DFT results

DFT (r2SCAN) run on Sn6As4OS (Pm), (101)-oriented surface finished: surface energy = 0.30 J/m2